First-principles data

Q: What does LAK on r2SCAN geometries give for a Zn atom (bonded to 4 O; 3.69 Å from the defect) at an O vacancy (charge 0; the missing O was bonded to 1 Ga and 3 Zn; nearest metals Zn at 1.4 Å, Ga at 1.6 Å, Zn at 2.0 Å, Zn at 2.0 Å and Ga at 3.1 Å) in a-In–Ga–Zn–O with cation ratio In:Ga:Zn = 1:3:2 (remark: such values missed their lab check; a learned potential made the glass)?
A: The quadrupole coupling C_Q of ⁶⁷Zn is -19.8 MHz.

Q: What does PBEsol on rescaled r2SCAN geometries give for a free-standing 0.56 nm diameter [111] nanowire of Rh [Fm-3m] (temperature 300 K, axial current flow, 12 atoms in the 1D unit cell) (remark: not checked against measurements; a lower magnetic state may have been missed)?
A: The ballistic conductance is 3.32 G₀, the ballistic conductance per cross-sectional area is 1.04 ×10¹⁵ S/m², the ratio to the bulk's ballistic conductance per area is 0.468, the ratio to the bulk's conductivity (at the same constant relaxation time) is 0.152 and the share of the ballistic conductance in the majority spin channel is 48 %.

Q: What does hybrid DFT (HSE06) give for an O vacancy with added 2 H near the interface of amorphous Al2O3 on amorphous In3GaZn2O8 (0.4 Å into the amorphous In3GaZn2O8 from interface 1) (remark: one site in one model; the passivant doesn't stay bonded at the defect; this method missed its lab check)?
A: The isotropic Ga-69 hyperfine coupling of the atom with the most spin (charge state +3) is 3850.3 MHz.

Q: What does r2SCAN+rVV10 give for a shorted capacitor of tetragonal (P4mm) PbZr0.5Ti0.5O3 (001) between NbO2-ended SrNbO3(001) electrodes (17 cation planes thick, ending in PbO, ordered alloy, cubic perovskite SrNbO3 strained to fit the film, abrupt single-domain model, at the interface that the polarization points toward) (remark: not checked against measurements)?
A: The areal density of contacts from the film's Pb to the electrode's Sr is 6.3 per nm², the shortest length of contacts from the film's Pb to the electrode's Sr is 4.08 Å and the mean length of contacts from the film's Pb to the electrode's Sr is 4.08 Å.

Task: estimate the r2SCAN+rVV10 result for H2 adsorbed on amorphous TiO2 slab with a coverage of 4.1 OH nm⁻², holding the Ru(dmbd)(CO)2 fragment left when Ru(dmbd)(CO)3 loses CO (surface cell area 1.46 nm²) (remark: one patch of a glass that a learned potential made).
Answer: change in the cell's dipole moment on adsorption (positive if its positive end points outward) 0.13 e Å, zero-point correction to the adsorption energy 0.08 eV and harmonic entropy of adsorption (250 °C, 1 bar) -87 J/(mol K)

Task: estimate the r2SCAN on r2SCAN+rVV10 geometries result for an N atom (in a molecule with no bond to the surface; bonded to 2 C and Zr; accepting an H bond from O; one of 4 alike) of intact adsorbed Zr(NEtMe)4 on a-SiO2 (4.1 OH/nm²) (0.69 nm⁻² coverage) (remark: one small patch, and a learned potential made the glass; the surface is metastable, as it has a lower form; at best metastable, as a reacted form is lower).
Answer: Bader charge of N (ground state) -1.32 e, Bader charge of N (with the core hole, counting its charge) -1.22 e, adsorbate's gain of Bader electrons with the core hole (which overstates the charge transfer) 0.11 and range of the initial-state N 1s shifts over the like atoms (highest less lowest) 0.16 eV

Task: estimate the r2SCAN+rVV10 result for an F atom (bonded to W; one of 4 alike) of intact adsorbed WF6 on Ir(111) with a quarter monolayer of O adsorbed at fcc hollows in a (2×2) pattern (0.98 nm⁻² coverage) (remark: partly dissociated, with a bond stretched by over 18%; a bond of the surface opens).
Answer: bond length F-W 1.86 Å and height above the adsorbate-free surface's top heavy atom 2.7 Å

Task: estimate the HISS result for an N(Si)2(Ga) dangling-bond defect near the interfaces of Si3N4 with the polar faces of Al0.25Ga0.75N (1.1 Å into the amorphous Si3N4 from interface 1, the metal face, (0001), of Al0.25Ga0.75N against Si3N4, total charge 0, reaction: N• + H2 → N-H + H) (remark: one path at one site in one model; the released atom ends up bonded, not free; not checked against measurements).
Answer: forward barrier 0.17 eV, reverse barrier 2.04 eV and reaction energy (final less initial state) -1.87 eV

Task: estimate the r2SCAN+rVV10 result for a Fe atom occupying a Ge lattice site in cristobalite-like GeSe2 [I-42d].
Answer: distance from the Fe atom to its nearest neighbour, Se (charge -2) 2.37 Å and displacement of the Fe atom from the lattice site (charge -2) 0.02 Å

Task: estimate the CCSD(T)//ωB97X-D3(BJ) result for the gas-phase electron-impact dissociative ionization MgH(OH) + e⁻ → OH⁺ + MgH + 2e⁻ (remark: not checked against measurements).
Answer: thermochemical threshold energy at 0 K 17.75 eV

Task: estimate the non-spin-polarized r2SCAN+rVV10//rev-vdW-DF2 result for the reaction ring-C6* → chain-C6* on Al3Ti(110) (chain-C6: a chain of bare carbon atoms, ring-C6: a ring of bare carbon atoms) (remark: the same calculation in rev-vdW-DF2 missed its lab check; these minima needn't be the lowest).
Answer: forward barrier from the local minimum just before the transition state 0.802 eV and reverse barrier from the local minimum just after the transition state 0.227 eV

Q: What does rev-vdW-DF2 give for W(CH3)5 adsorbed on the W (110) facet (remark: this method missed its lab check; some starts fell apart, so it may be short-lived)?
A: The formation energy (against W(s), CH4(g) and H2(g)) is 2.39 eV.

Q: What does ωB97X-D3(BJ) give for the MoHI3···AlH2I product complex formed by gas-phase ligand exchange between MoI4 and AlH3 (total spin 1)?
A: The Mo-I distance (bond that the reaction breaks) is 4.68 Å, the Mo-I Mayer bond order (bond that the reaction breaks) is 0.00, the Al-H distance (bond that the reaction breaks) is 3.34 Å, the Al-H Mayer bond order (bond that the reaction breaks) is 0.00, the Mo-H distance (bond that the reaction forms) is 1.65 Å and the Mo-H Mayer bond order (bond that the reaction forms) is 0.97.

Task: estimate the LC-ωPBE-D3(BJ)/SMD//B3LYP-D4 with no outer waters result for the aqueous equilibrium [AlF(H2O)5]²⁺ + F⁻ ⇌ [AlF2(H2O)4]⁺ + H2O (remark: the same calculation in ωB97M-V/SMD missed its lab check; the method's mean absolute error on like measurements is 8.8 log units).
Answer: log10 of the binding constant at 25 °C 22.7

Task: estimate the B2GP-PLYP-D3(BJ)//ωB97X-D3(BJ) result for the gas-phase ion-pair formation e⁻ + Sr(allyl)2 → Sr(allyl)⁺ + allyl⁻ + e⁻ (remark: not checked against measurements).
Answer: thermochemical threshold energy at 0 K 6.94 eV

Q: What does RPBE ΔSCF on r2SCAN+rVV10 geometries give for a C atom (in CF; bonded to F, and to 2 Ru of the surface) of reacted CF2 (split into CF (on Ru) and F (on Al)) on RuAl(110) (clean surface) (1.00 nm⁻² coverage) (remark: not checked against measurements; other products may be lower)?
A: The core-level C 1s binding-energy shift (relative to C bonded to 2 F in gaseous CF2, after adding the adsorbate-free surface's work function) is -7.83 eV.

Q: What does optB88-vdW//rev-vdW-DF2 give for CH3C(CH)CH2(ads) → CH3CCH(ads) + CH2(ads) on Cu(111) (remark: not checked against measurements)?
A: The reaction energy (each species adsorbed separately) is 1.10 eV.

Task: estimate the DFT (r2SCAN) result for Ti diffusion via vacancies in TaC [Fm-3m] (Ta-substitutional, in a pair with V_Ta, rich limits at Δμ_i = 0 or zero vacancy formation energy, whichever is reached first, without other compounds) (remark: this method missed its lab check; diffusion in real samples may be far faster).
Answer: activation energy of diffusion with equilibrium vacancies (Ta-rich) 8.08 eV and activation energy of diffusion with equilibrium vacancies (C-rich) 7.45 eV

Task: estimate the HSE06 on r2SCAN geometries result for an O atom (bonded to 3 In; 2.73 Å from the defect) at interstitial H (charge -1; as a hydroxyl; nearest metals Zn at 2.3 Å, In at 2.4 Å, In at 2.7 Å, In at 2.8 Å and In at 3.0 Å) in a-In–Ga–Zn–O with cation ratio In:Ga:Zn = 3:1:2 (remark: such values missed their lab check; a learned potential made the glass; metals trap two of the electrons, and in HSE06 such forms are almost never as stable as charge +1; includes a lasting rearrangement of the glass).
Answer: quadrupole coupling C_Q of ¹⁷O 5.46 MHz

Q: What does PBEsol ΔSCF on r2SCAN+rVV10 geometries give for a Si atom (in Cl2Si; bonded to 2 Cl, and to 3 Ru of the surface) of reacted SiH2Cl2 (split into Cl2Si (on Ru) and 2 × H (on Ru)) on clean (0001) surface of ruthenium (0.99 nm⁻² coverage) (remark: not checked against measurements; other products may be lower)?
A: The core-level Si 2p3/2 binding-energy shift (relative to Si bonded to 2 H and 2 Cl in gaseous SiH2Cl2, after adding the adsorbate-free surface's work function) is -3.29 eV.

Q: What does DFT (r2SCAN) give for a Ga atom (bonded to 4 O; 3.57 Å from the defect) at an O vacancy holding one H (charge +1; as H on metal; the missing O was bonded to 2 In and 2 Zn; nearest metals Zn at 2.0 Å, Zn at 2.0 Å, In at 2.1 Å, Zn at 3.2 Å and Ga at 3.3 Å) in amorphous phase of InGaZnO4 (270 K/ps quench) (remark: such values missed their lab check; a learned potential made the glass; includes a lasting rearrangement of the glass)?
A: The quadrupole coupling C_Q of ⁷¹Ga is 12.1 MHz and the field-gradient asymmetry η is 0.66.

Q: What does harmonic transition-state theory on rev-vdW-DF2 give for the reaction ScI3* + AlCl2* → AlCl2I* + ScI2* on Al/Sc-terminated Al3Sc(111) (remark: this method missed its lab check on barriers; the barrier may be too low, as DFT didn't follow the whole path)?
A: The log10 of the backward rate constant in s⁻¹ (300 °C, per site at unit coverages) is 13.1.

Q: What does rev-vdW-DF2 give for NO on NiAl(110) with mixed Al/Ni termination (supercell area of 0.94 nm²) (remark: at best metastable in rev-vdW-DF2)?
A: The work function (12.8 per nm²) is 6.83 eV and the mean Bader charge per adsorbate (12.8 per nm²) is -0.87 e.

Q: What does ωB97X-D3(BJ) give for gaseous MnCl(CO)5⁺ (doublet, cation of: pentacarbonylchloromanganese) (remark: a ground state's spin is unsure)?
A: The largest C-Mn-Cl angle is 180 degrees.

Task: estimate the r2SCAN on HSE06 geometries result for Fe in an interstitial position in monoclinic HfO2 [P2_1/c] (charge +2, spin 2, about Ci symmetry, nucleus: Hf with 7 O at 2.04 to 2.22 Å, 2.99 Å from the atom with the most spin, mean of 2 alike) (remark: hardly checked against measurements for such a metal; the isotropic part lacks core polarization).
Answer: isotropic ¹⁷⁷Hf hyperfine coupling a 1.00 MHz and axial ¹⁷⁷Hf hyperfine coupling b (A∥ = a + 2b) 0.08 MHz

Task: estimate the hybrid DFT (HSE06) result for an N dangling bond (backed by three Ga) near the interface of Al2O3 on GaN(0001) (1.1 Å into the GaN from interface 2, the N face, (000-1), of GaN against Al2O3, total charge +1, reaction: among the atoms of N-H + H on an anion, a step that breaks N-H, Al-O, Al-O, Al-O and O-H and forms N-H, Al-O, O-Al, Al-O and O-H) (remark: one path at one site in one model; not checked against measurements).
Answer: reaction energy (final less initial state) -0.25 eV

Q: What does ωB97M-V//PBE0-D3(BJ) give for the gas-phase reaction Al(C2H5)2(EtCp) → AlH(C2H5)(EtCp) + C2H4 (remark: this method missed its lab check on main-group barriers)?
A: The activation enthalpy at 298 K (one step) is 165.4 kJ/mol.

Task: estimate the rev-vdW-DF2//r2SCAN+rVV10 result for a neutral As atom on Ge's site in clean Ge(001)-(2×1) surface, ε_xx = ε_yy = −3.0% (1.20 nm² supercell) (remark: r2SCAN+rVV10 missed its lab check).
Answer: segregation energy from the ninth atomic layer to the sixth atomic layer (negative if favourable) -0.13 eV

Task: estimate the DFT (r2SCAN) result for the C–H complex (C_O–H_i) in HfZrO4 [Pc] (polar orthorhombic phase, Hf and Zr in alternate (001) planes, charge -1, at a 4-fold site of O, C1 symmetry, local vibrational mode: the 2nd highest of 3, a bend or wag of H across its bond to C).
Answer: harmonic wavenumber 1017 cm-1

Task: estimate the hybrid DFT (HSE06) result for the As_2O≡Ga• defect near the interface of Al2O3 on cation-ended In0.5Ga0.5As(001) (0.5 Å into the In0.5Ga0.5As from interface 1, the upper cation-terminated (001) face of In0.5Ga0.5As against Al2O3, total charge +1, reaction: Ga-H + H on an anion → bare Ga + H2) (remark: one path at one site in one model; not checked against measurements).
Answer: forward barrier 0.78 eV, reverse barrier 0.18 eV and reaction energy (final less initial state) 0.60 eV

Q: What does ωB97M-V//ωB97X-D3(BJ) give for dissociative electron ionisation of an isolated GeH3F molecule into GeH2F⁺, atomic hydrogen and 2 outgoing electrons (remark: not checked against measurements)?
A: The thermochemical threshold energy at 0 K is 11.75 eV.

Task: estimate the PBEsol ΔSCF on r2SCAN+rVV10 geometries result for a C atom (in C2H5; bonded to 2 H and C, and to Si of the surface) of reacted GaEt3 (split into C4H10Ga (on Si) and C2H5 (on Si)) on clean Si(100)-p(2×2) surface with asymmetric dimers (0.85 nm⁻² coverage) (remark: not checked against measurements; other products may be lower).
Answer: core-level C 1s binding-energy shift (relative to C bonded to 2 H, C and Ga in gaseous GaEt3) -0.39 eV